Computed values

In3Al3As3N2Sb (space group Cm) by DFT-PBEsol (remark: doubtful: the cell and its end members may not have kept one structure) => ΔE_mix vs. Cm In3Al3As5Sb and Cm In3Al3N5Sb 99.17 meV per atom
In3Al3AsN4Sb (space group Cm, no. 8) by optB88-vdW (remark: doubtful: it includes the strain energy of another functional's geometry) => ΔE_mix vs. Cm In3Al3As5Sb and Cm In3Al3N5Sb 87.57 meV per atom